{"compound": "NaPt2Be2", "space_group": "I4/mmm", "method": "phonons alone in r2SCAN, at 300 K", "electron λ_mfp (300 K, r2SCAN) [nm]": 9.3}
{"compound": "Hf8Tl3PbC4", "space_group": "Pmm2, #25", "method": "phonons alone in r2SCAN, at 300 K", "electron λ_mfp (300 K, r2SCAN) [nm]": 17.0}
{"compound": "TiV4Al2C3", "space_group": "R-3m", "method": "phonons alone in r2SCAN, at 300 K", "electron λ_mfp (300 K, r2SCAN) [nm]": 8.3}
{"compound": "IrGe", "space_group": "Pnma", "method": "phonons alone in r2SCAN, at 300 K", "electron λ_mfp (300 K, r2SCAN) [nm]": 3.6}
{"compound": "Zr2Be2C3", "space_group": "R-3m, #166", "method": "phonons alone in r2SCAN, at 300 K", "electron λ_mfp (300 K, r2SCAN) [nm]": 21.0}
{"compound": "TaPd4", "space_group": "I4/m, #87", "method": "phonons alone in r2SCAN, at 300 K", "electron λ_mfp (300 K, r2SCAN) [nm]": 4.7}
{"compound": "TlCu2S2", "space_group": "I4/mmm, #139", "method": "phonons alone in r2SCAN, at 300 K", "electron λ_mfp (300 K, r2SCAN) [nm]": 5.4}
{"compound": "Y2BC2", "space_group": "I4/mmm", "method": "phonons alone in r2SCAN, at 300 K", "electron λ_mfp (300 K, r2SCAN) [nm]": 5.2}
{"compound": "Sc4Hf2TaWOs8", "space_group": "P4/mmm", "method": "phonons alone in r2SCAN, at 300 K", "electron λ_mfp (300 K, r2SCAN) [nm]": 42.8}
{"compound": "LuCo2Si2", "space_group": "I4/mmm, #139", "method": "phonons alone in r2SCAN, at 300 K", "electron λ_mfp (300 K, r2SCAN) [nm]": 13.5}
{"compound": "TlHf3S6", "space_group": "P-3m1", "method": "phonons alone in r2SCAN, at 300 K", "electron λ_mfp (300 K, r2SCAN) [nm]": 3.1}
{"compound": "Tb2GeSiH2", "space_group": "Amm2, #38", "method": "phonons alone in r2SCAN, at 300 K", "electron λ_mfp (300 K, r2SCAN) [nm]": 14.7}
{"compound": "Mg2PbN", "space_group": "R-3m", "method": "phonons alone in r2SCAN, at 300 K", "electron λ_mfp (300 K, r2SCAN) [nm]": 5.7}
{"compound": "antiperovskite Ni3ZnN", "method": "phonons alone in r2SCAN, at 300 K", "electron λ_mfp (300 K, r2SCAN) [nm]": 3.3}
{"compound": "Ti6C5", "space_group": "C2/m, #12", "method": "phonons alone in r2SCAN, at 300 K", "electron λ_mfp (300 K, r2SCAN) [nm]": 12.2}
{"compound": "Sc2BC2", "space_group": "I4/mmm, #139", "method": "phonons alone in r2SCAN, at 300 K", "electron λ_mfp (300 K, r2SCAN) [nm]": 8.0}
{"compound": "Li2PdAg2", "space_group": "R-3m, #166", "method": "phonons alone in r2SCAN, at 300 K", "electron λ_mfp (300 K, r2SCAN) [nm]": 29.7}
{"compound": "Zr2NbBeB5", "space_group": "P3m1, #156", "method": "phonons alone in r2SCAN, at 300 K", "electron λ_mfp (300 K, r2SCAN) [nm]": 30.2}
{"compound": "Tb2Ni6GaAl9", "space_group": "P6/mmm, #191", "method": "phonons alone in r2SCAN, at 300 K", "electron λ_mfp (300 K, r2SCAN) [nm]": 12.3}
{"compound": "CoNi4Zn2Si8", "space_group": "I-4m2, #119", "method": "phonons alone in r2SCAN, at 300 K", "electron λ_mfp (300 K, r2SCAN) [nm]": 11.0}
{"compound": "Zr4N3", "space_group": "P6_3/mmc, #194", "method": "phonons alone in r2SCAN, at 300 K", "electron λ_mfp (300 K, r2SCAN) [nm]": 3.4}
{"compound": "Hf2ZrC3", "space_group": "P-3m1, #164", "method": "phonons alone in r2SCAN, at 300 K", "electron λ_mfp (300 K, r2SCAN) [nm]": 22.5}
{"compound": "SmRhBi", "space_group": "Pnma, #62", "method": "phonons alone in r2SCAN, at 300 K", "electron λ_mfp (300 K, r2SCAN) [nm]": 3.4}
{"compound": "TiBeC", "space_group": "P63/mmc", "method": "phonons alone in r2SCAN, at 300 K", "electron λ_mfp (300 K, r2SCAN) [nm]": 22.8}